First-principles data

formula & system & functional & remark & result \\
\hline
amorphous InGaZnO$_{4}$ with a surface OH density of 6.9 nm⁻² & band of the antisymmetric Mo-O stretch of O bonded to Ga and Mo (mixed with the Ga-O stretch of O bonded to Ga and Mo; one mode per cell) at the reacting site after the step O-H* + O-MoO2Cl* → (O)2MoO2* + HCl (earlier: MoO2Cl2 binds at O-H and loses Cl as HCl), 1.2 nm² supercell & r²SCAN+rVV10 & one small patch, and a learned potential made the glass; the product may have lower forms & bond length averaged over the stretching bonds 1.848 Å; Cartesian IFC between the bonded atoms in the bond direction 24.6 eV/Å²; participation of the named motion in the band 73 % \\
Co atom dissolved interstitially in amorphous In$_{2}$O$_{3}$ & E$_{F}$ = E$_{CBM}$ − E$_{g}$/2 & HSE06 on r²SCAN geometries & not checked against measurements; a learned potential made the glass & minimum-energy charge state q 3 e \\
HF$_{2}$⁻-induced rupture of the Si–Si bond in the model SiGe cluster Si(OH)$_{3}$-Si(SiH$_{3}$)(GeH$_{3}$)$_{2}$ in water & 3 extra explicit H2O, [etchant] = 1 M, associative pathway & r²SCAN-D4/SMD//B3LYP-D4 & this method missed its lab check; the change with temperature is unreliable & decadic logarithm of the Eyring–Polanyi rate per bond in s⁻¹ at 80 °C with etchant at 1 mol dm⁻³ 3.8 \\
a Ga dangling bond (backed by three N) near the interface of SiO2 on the polar faces of GaN & 0.7 Å into the GaN from interface 1, the Ga face, (0001), of GaN against SiO2, total charge 0, reaction: among the atoms of Ga-F + H2O, a step that breaks Ga-F, Ga-O and Ga-O and forms Ga-O, Ga-O and Ga-F & HISS & one path at one site in one model; not checked against measurements & initial-state energy relative to the isolated neutral passivated site and gas-phase H$_{2}$O -0.09 eV; E$_{FS}$ relative to isolated neutral passivated site + H$_{2}$O(g) -1.59 eV \\